r²SCAN predicts that the (0001) face of rhombohedral IrRu3Bi4O14 in #166 has a specific surface energy of 0.99 J/m2.
DD-r²SCANH with spin-orbit coupling gives monoclinic PbSrO2 in #11 a smallest vertical gap relative to the band gap E_g, both from DD-r2SCANH of 0.25 eV.
r²SCAN+DMFT at 600 K with a fixed double counting gives tetragonal Fe16MnV2Ti5Si8 in #139 (double counting: fixed, bands: r2scan, kelvin: 600) (remark: with mostly assumed scattering) a DMFT power factor in the paramagnetic state at 600 K of 4.1 μW/(cm K²) and a κ_el (DMFT, PM phase, T = 600 K) of 2.7 W m-1 K-1.
r²SCAN gives the (109) face of tetragonal In2Cd2Pd5 in #139 a vacuum work function of 4.48 eV.
r²SCAN+rVV10 predicts that Ba2BiMgO6 in Fm-3m has an enthalpy of formation of -2.26 eV per atom.
r²SCAN predicts that monoclinic Ga2Cu2SeS3 in #5 has a volumetric mass density of 4.74 g/cm3, a decomposition energy ΔE_d (compound minus competing phases) of 5 meV per atom and a cohesive energy of 3.78 eV per atom.
r²SCAN gives triclinic Hf8AgNdCa2Ba4O24 in #1 a volumetric mass density of 8.11 g/cm3 and a decomposition energy ΔE_d (compound minus competing phases) of 40 meV per atom.
r²SCAN+U+rVV10 predicts that tetragonal GaCuCl4 in #112 has a shear modulus μ of 9 GPa and an E of 23 GPa.